Calculated properties

Formula  Space group  Functional  Cell volume per atom [Å^3/atom]
zirconium germanide Zr2Ge  #140  TM  20